Calculated properties

Crystal, Space group, Method, Density of states within about 0.4 eV of the Fermi energy [states/eV per atom], G_VRH [GPa], Isotropic Young's modulus in the Voigt–Reuss–Hill (VRH) scheme [GPa], Highest zone-center phonon frequency of the computed cell [cm^-1], Alloy formation enthalpy from the Pmmm parent compounds RuPt₂NiAl₄ and RuIr₂NiAl₄ [meV atom⁻¹], Poisson's ratio νH in the Hill approximation
Al₄NiPtIrRu, No. 47, DFT (PBEsol), 0.322, 92.10, 241.3, 445.1, 2.031, 0.310